Crystal	Symmetry	System	Method	Surface energy [J/m2]
Zn6As3Br2Cl	I212121	(013) surface	r2SCAN	0.31